Ba2CaH6 (P-62m) (element: H, temperature: 600, vacancies: 2) was studied in PET-MAD, by classical dynamics, where its log₁₀ of the hydrogen self-diffusion coefficient (or its upper limit) from molecular dynamics with a universal machine-learning potential at 600 K with 2% of H sites vacant equals -5.83 cm²/s, its log10 partial ionic conductivity of hydrogen at 600 K with 2% of H sites unoccupied (MD with a universal ML force field, value or upper bound) equals -0.64 S/cm and its H diffusion activation energy Ea (2% of H sites vacant, MD with a universal MLIP) equals 0.40 eV. BaMgH4 (Cmcm) (element: H, temperature: 600, vacancies: 2) was studied in PET-MAD, by classical dynamics, where its log₁₀ of the hydrogen self-diffusion coefficient (or its upper limit) from molecular dynamics with a universal machine-learning potential at 600 K with 2% of H sites vacant equals -6.31 cm²/s and its log10 partial ionic conductivity of hydrogen at 600 K with 2% of H sites unoccupied (MD with a universal ML force field, value or upper bound) equals -1.04 S/cm.